First-principles data

r²SCAN+rVV10 run on polar Pca2₁ ZrO2 containing Ca on 3.12% of cation sites together with compensating O-site vacancies on 1.56% of O sites, stress-free, one quasi-random Zr31CaO63 cell, uniform polarization reversal with oxygen crossing the cation planes, through Pbcm (remark: not checked against measurements) finished: energy barrier for polarization reversal = 131.4 meV per formula unit, energy difference between the reversed and initial states at fixed dopant positions = -0.1 meV per formula unit, spontaneous polarization Ps (half the switched charge along c) = 65.4 μC/cm2
DFT-LDA run on layered h-AlN (constrained flat) with 6.25 cat.% Be and charge-compensating nitrogen vacancies (2.08% of N sites), stress-free, one quasi-random Al45Be3N47 cell (remark: not checked against measurements) finished: energy relative to the wurtzite phase = 150.9 meV per formula unit
r²SCAN run on amorphous InGaO_x (In/Ga = 1/1), In atom (bonded to 6 O; 2.71 Å from the defect) at interstitial H (charge -1; as a hydroxyl; nearest metals In at 2.6 Å, In at 2.7 Å, Ga at 2.8 Å, In at 2.8 Å and In at 3.0 Å) (remark: not checked against measurements; a learned potential made the glass; the structure isn't a minimum in HSE06; metals trap two of the electrons, and in HSE06 such forms are almost never as stable as charge +1; includes a lasting rearrangement of the glass; without the cell's charged background, about 0.2 eV higher per unit of positive charge; with the core hole its sign may differ) finished: In 1s BE shift (initial state only) vs. mean In BE of the defect-free film = -0.15 eV, initial-state contribution to the In 1s binding energy shift, referenced to the same atom with no defect present = 0.35 eV
PBEsol on rescaled r²SCAN geometries run on Al2Cu (I4/mcm, No. 140), freestanding 1.84-nm-thick (110)-oriented thin film, 17 atomic layers, both faces Al-terminated and cut 1.35 Å above the next Al layer, with 4.9 F atoms/nm² adsorbed in an ordered layer on the top face, 300 K, current along [001] (remark: not checked against measurements) finished: ballistic-limit G/W = 15.1 G₀/nm, conductance per unit cross-section in the ballistic limit = 0.634 ×10¹⁵ S/m², Sharvin conductance per unit area relative to the bulk value = 0.554, CRTA conductivity divided by the bulk value at identical τ = 0.370, ballistic conductance normalized to the clean-film value in the same crystallographic direction = 0.730
PBEsol ΔSCF on r²SCAN geometries run on β-N4Si3, silicon-site antimony (SbSi), charge -1, atom: Sb with 4 N at 2.04 to 2.53 Å, part of the defect (remark: such values missed their lab check, which had only other elements) finished: ΔEB(Sb 3d) relative to Sb_Si (q = +1) = -2.47 eV
harmonic transition-state theory on RPBE//rev-vdW-DF2 run on the reaction CH3CH2CH* → CH3CH2C* + H* on Si-terminated hexagonal MoSi2(10-11) finished: log10(kf/s⁻¹) at 200 °C = 4.0, log10(kf/s⁻¹) at 300 °C = 5.5, log10(kf/s⁻¹) at 400 °C = 6.7, log10 of the reverse rate constant in s⁻¹ at 300 °C, per site at unit coverages = 9.1
r²SCAN run on amorphous mixed oxide of indium, gallium and zinc in the atomic proportions 1:3:6, Zn atom (neighbours O at 1.94, 1.97, 1.97 and 2.15 Å; nearest metal Ga at 2.73 Å; 2.83 Å from the defect) at an O vacancy (charge +1; the missing O was bonded to 1 In, 1 Ga and 2 Zn; nearest metals Zn at 1.8 Å, Zn at 1.9 Å, Ga at 2.3 Å, In at 2.5 Å and Zn at 2.8 Å) (remark: a learned potential made the glass; this form is never the stable one in HSE06) finished: s-like net spin within the atom's PAW radius = -0.001 electrons, p-electron spin moment of the atom within its PAW sphere = 0.001 electrons, d contribution to the atomic spin moment inside the PAW sphere = 0.007 electrons
dielectric-dependent range-separated hybrid r²SCAN run on B on S's site in free-standing monolayer 1T-HfS2 (remark: one charge is never the lowest in HSE06 (negative U); such values missed their lab check) finished: ε(−2/−1) − Ev = 2.47 eV, Ec − ε(−2/−1) = 0.58 eV, (-1/-2) charge transition level relative to the vacuum level = -5.02 eV